First-principles data

compound  symmetry  case  functional  remark  result
amorphous InGaZnO4 with 6.9 OH/nm²  -  band of the O-H stretch of hydrogen-bonded OH bonded to In and Zn (one mode per cell) at the reacting site before the step O-H* + AlMe3 → O-AlMe2* + CH4, lateral cell size 1.2 nm²  DFT-PBEsol  such values missed their lab check in r2SCAN+rVV10; one small patch, and a learned potential made the glass  harm. freq. 3449 1/cm
α-cristobalite SiO2(101) with 4.9 single silanols per nm²  -  band of the antisymmetric deformation of CH3 bonded to O (6 modes per cell) at the reacting site before the step O-Hf(OMe)3* + H2S → O-Hf(OMe)2(SH)* + MeOH (earlier: Hf(OMe)4 monomer binds at O-H and loses OMe as MeOH), 1.6 nm² cell  r2SCAN+rVV10  such values missed their lab check in r2SCAN+rVV10  mean harmonic wavenumber weighted by IR intensity 1487 1/cm; harmonic frequency of the deuterated isotopologue (D replacing H) 1072 1/cm
amorphous Si3N4 surface carrying 4.3 × 10¹⁴ NH2/cm² and 4.3 × 10¹⁴ NH/cm²  -  band of the Si-N stretch of NH bonded to two Si (mixed with the Si-N stretch of NH2 bonded to Si; one mode per cell) at the reacting site before the step N-H* + Hf(NMe2)4 → N-Hf(NMe2)3* + HNMe2, lateral cell size 1.2 nm²  r2SCAN+rVV10  such values missed their lab check in r2SCAN+rVV10; one small patch, and a learned potential made the glass  harm. freq. 904 1/cm
hydroxylated m-HfO2(001) with 7.6 bridging OH/nm²  -  band of the skeletal bend at Hf bonded to six O (mixed with the skeletal bend at Mo bonded to Cl and five O; Mo-O stretch of O bonded to two Hf and Mo; one mode per cell) at the reacting site after the step O-H* + MoO2Cl2 → O-MoO2Cl* + HCl, lateral cell size 1.1 nm²  r2SCAN+rVV10  such values missed their lab check in r2SCAN+rVV10; the product may have lower forms; less sure, as it couples to atoms that were held  harm. freq. 631 1/cm; harmonic frequency of the deuterated isotopologue (D replacing H) 638 1/cm
zinc-blende CdTe  -  H_i-Va_Te pair, charge +1, C2v symmetry, local vibrational mode: the 3rd highest of 3, a bend or wag of H across its bonds to Cd and Cd  RPBE at r2SCAN's lattice  -  vibrational wavenumber in the harmonic approximation using a cell with 64 sites and a single k point 473 1/cm
silicon (111) surface terminated with one OH group per outermost atom  -  band of the O-H stretch of OH bonded to Si (5 modes per cell) at the reacting site before the step O-H* + SiMe3(NMe2) → O-SiMe3* + HNMe2, lateral cell size 1.2 nm²  r2SCAN+rVV10  an idealized termination  mean harmonic wavenumber weighted by IR intensity 3768 1/cm; Morse-corrected vibrational frequency 3580 1/cm; harmonic frequency of the deuterated isotopologue (D replacing H) 2743 1/cm
Mo(110) (clean)  -  band of the umbrella of CH3 bonded to three Mo (mixed with the antisymmetric deformation of CH3 bonded to three Mo; one mode per cell) at the reacting site before the step Me* → CH2* + H* (earlier: Me is adsorbed alone), lateral cell size 1.1 nm²  r2SCAN+rVV10  such values missed their lab check in r2SCAN+rVV10  harm. freq. 1254 1/cm; harmonic frequency of the deuterated isotopologue (D replacing H) 926 1/cm
Ru(0001) (clean)  -  band of the W-F stretch of F bonded to Ru and W (the higher in wavenumber of 2 such; one mode per cell) at the reacting site before the step WF5* → WF4* + F* (earlier: WF6 dissociates at its bond to F), lateral cell size 1.0 nm²  rev-vdW-DF2  such values missed their lab check in r2SCAN+rVV10  harm. freq. 419 1/cm
fluorinated rutile TiO2(110), with 5.2 terminal F and 5.2 bridging F per nm²  -  band of the symmetric Ti-F stretch of F bonded to two Ti (mixed with the motion of the slab's own bonds; 6 modes per cell), 1.1 nm² cell  rev-vdW-DF2  such values missed their lab check in r2SCAN+rVV10; one of several forms of this termination; less sure, as it couples to atoms that were held  mean harmonic wavenumber weighted by IR intensity 527 1/cm
uncovered MgO(100)  -  band of the rock of CH3 bonded to Si (mixed with the antisymmetric Si-C stretch of CH3 bonded to Si; the 2nd highest in wavenumber of 3 such; one mode per cell) at the reacting site after the step SiMe3(NMe2) → SiMe3* + NMe2*, lateral cell size 1.4 nm²  r2SCAN+rVV10  such values missed their lab check in r2SCAN+rVV10; the product may have lower forms  harm. freq. 789 1/cm; harmonic frequency of the deuterated isotopologue (D replacing H) 650 1/cm
2H-MoS2  -  Va_Mo-P_S pair, 2H polytype, at the measured lattice, charge -3, C1 but nearly Cs symmetry, local vibrational mode: the 2nd highest of 2, in a phonon gap  DFT-r2SCAN  its lab check passed, but had no case like this; the structure may be metastable in r2SCAN  harm. freq. 275 1/cm; harmonic LVM frequency with S-34 replacing one S-32 atom located 2.08 Å from the defect's P atom 273 1/cm
AlN(10-10) surface with each top-layer Al capped by one NH2 and each top-layer N by one H  -  band of the scissor of NH2 bonded to Al (the lower in wavenumber of 2 such; 2 modes per cell) at the reacting site after the step N-H* + N-Hf(NH2)3* → (N)2Hf(NH2)2* + NH3 (earlier: HfCl4 binds at N-H and loses Cl as HCl, then NH3 replaces the grafted group's Cl with NH2, releasing HCl (three times)), lateral cell size 0.9 nm²  r2SCAN+rVV10  the product may have lower forms  mean harmonic wavenumber weighted by IR intensity 1506 1/cm; harmonic frequency of the deuterated isotopologue (D replacing H) 1122 1/cm
monoclinic ZrO2  P21/c  Si on Zr's site next to Y on Zr's site, charge -1, C1 symmetry, local vibrational mode: the 3rd highest of 3, mainly a stretch of O-Si  DFT-r2SCAN  its lab check passed, but had no case like this; may lie within the host's longitudinal optical band  harm. freq. 853 1/cm; wavenumber ν̃ in the harmonic approximation (Si-30 replacing Si-28 on the defect's Si site) 847 1/cm; harmonic LVM frequency with one ¹⁶O located 1.66 Å from the defect Si replaced by ¹⁸O 824 1/cm
monoclinic Ga2O3  -  Si_Ga-Al_Ga pair, charge +1, at a 6-fold site of Ga and a 4-fold site of Ga, Cs symmetry, local vibrational mode: the 3rd highest of 4  RPBE at r2SCAN's lattice  its lab check passed, but had no case like this  harm. freq. 848 1/cm
hydroxylated α-Al2O3(0001), with 15.3 bridging OH per nm²  -  band of the umbrella of CH3 bonded to C (2 modes per cell) at the reacting site after the step Ru(dmbd)(CO)3 → Ru(dmbd)(CO)2* + CO (dmbd = 2,3-dimethylbutadiene), 1.4 nm² cell  DFT-PBEsol  such values missed their lab check in r2SCAN+rVV10; the product may have lower forms  mean harmonic wavenumber weighted by IR intensity 1343 1/cm
cubic Y2O3  -  F_O-Al_Y pair, charge 0, C1 symmetry, local vibrational mode: the highest of 2, mainly a stretch of O-Al  HSE06 at r2SCAN's lattice  its lab check passed, but had no case like this; may lie within the host's longitudinal optical band  harm. freq. 648 1/cm
W(110) (clean)  -  band of the skeletal bend at C bonded to three C and Ru (mixed with the rock of CH3 bonded to C; the highest in wavenumber of 3 such; one mode per cell) at the reacting site after the step Ru(dmbd)(CO)3 → Ru(dmbd)(CO)2* + CO* (dmbd = 2,3-dimethylbutadiene), lateral cell size 1.1 nm²  r2SCAN+rVV10  such values missed their lab check in r2SCAN+rVV10; the product may have lower forms  harm. freq. 592 1/cm; harmonic frequency of the deuterated isotopologue (D replacing H) 506 1/cm
TiN(111), with a full layer of F in the places of the next N  -  band of the symmetric Ti-F stretch of F bonded to three Ti (the higher in wavenumber of 2 such; one mode per cell), lateral cell size 0.9 nm²  rev-vdW-DF2  such values missed their lab check in r2SCAN+rVV10; an idealized termination  harm. freq. 498 1/cm
hexagonal La2O3  P-3m1  N on O's site next to Si on La's site, charge 0, at a 4-fold site of O, C1 but nearly Cs symmetry, local vibrational mode: the 4th highest of 5, mainly a stretch of O-Si  DFT-r2SCAN  its lab check passed, but had no case like this  harm. freq. 712 1/cm; wavenumber ν̃ in the harmonic approximation (Si-30 replacing Si-28 on the defect's Si site) 702 1/cm; localised-mode wavenumber in the harmonic approximation for ¹⁵N rather than ¹⁴N on the defect's N site 711 1/cm; harmonic LVM frequency with one ¹⁶O located 1.70 Å from the defect Si replaced by ¹⁸O 693 1/cm